Calculated properties

hydroxylated m-HfO2(-111) with terminal and bridging OH coverages of 2.3 and 2.3 nm⁻², Hf atom (in C6H17HfN2O; bonded to 2 N and O, and to 2 O of the surface) of the adsorbed product of the step O-Hf(NEtMe)3* + H2O → O-Hf(NEtMe)2(OH)* + HNEtMe (earlier: Hf(NEtMe)4 binds at O-H and loses NEtMe as HNEtMe), coverage 0.76 per nm² by HSE06 ΔSCF on r2SCAN+rVV10 geometries (remark: not checked against measurements; the product may have lower forms; less sure for a transition metal in a compound) -> Hf 4f7/2 binding energy shift relative to Hf bonded to 4 N in gas-phase Hf(NEtMe)4 0.67 eV